{"formula": "AlInCu2Se2S2", "sg": "P1", "xc": "HSE06 with independent particles, at long wavelengths", "static-limit birefringence Δn(0) at the HSE06 independent-particle level": 0.040, "n(0) (HSE06, IPA)": 2.48}
{"formula": "SnTi2O6", "sg": "P-31m", "xc": "HSE06 with independent particles, at long wavelengths", "static-limit birefringence Δn(0) at the HSE06 independent-particle level": 0.124, "n(0) (HSE06, IPA)": 2.19}
{"formula": "CuSm2RbSe4", "sg": "Cmcm", "xc": "HSE06 with independent particles, at long wavelengths", "static-limit birefringence Δn(0) at the HSE06 independent-particle level": 0.096, "n(0) (HSE06, IPA)": 2.45}
{"formula": "xenotime-type gadolinium arsenate", "xc": "HSE06 with independent particles, at long wavelengths", "static-limit birefringence Δn(0) at the HSE06 independent-particle level": 0.082, "n(0) (HSE06, IPA)": 1.78}
{"formula": "HgCu2SiS4", "sg": "Pmn2_1", "xc": "HSE06 with independent particles, at long wavelengths", "static-limit birefringence Δn(0) at the HSE06 independent-particle level": 0.078, "n(0) (HSE06, IPA)": 2.54}
{"formula": "In2Cu2SeS3", "sg": "C2", "xc": "HSE06 with independent particles, at long wavelengths", "static-limit birefringence Δn(0) at the HSE06 independent-particle level": 0.035, "n(0) (HSE06, IPA)": 2.54}
{"formula": "CuKO", "sg": "I4/mmm", "xc": "HSE06 with independent particles, at long wavelengths", "static-limit birefringence Δn(0) at the HSE06 independent-particle level": 0.093, "n(0) (HSE06, IPA)": 1.82}
{"formula": "InAg2BS4", "sg": "I-4", "xc": "HSE06 with independent particles, at long wavelengths", "static-limit birefringence Δn(0) at the HSE06 independent-particle level": 0.026, "n(0) (HSE06, IPA)": 2.44}
{"formula": "MoKCs2Cl6", "sg": "Fm-3m", "xc": "HSE06 with independent particles, at long wavelengths", "static-limit birefringence Δn(0) at the HSE06 independent-particle level": 0.001, "n(0) (HSE06, IPA)": 1.68}